[HSE] diamond-cubic Ge [Fd-3m], Ir on Ge's site, neutral, 1 unpaired electron (remark: from a small supercell, whose images affect the defect strongly): on-site force constant of Ir along the softest direction = 16.4 eV/Å², intermediate principal value of the onsite force-constant tensor Φii of the iridium atom = 16.4 eV/Å², on-site IFC of Ir (stiffest axis) = 18.3 eV/Å²